1. ordered Cd₀.₅Hg₀.₅I₂ in P4̄m2: r²SCAN+rVV10 direction-averaged hole mass m_h (harmonic mean) 0.616 mₑ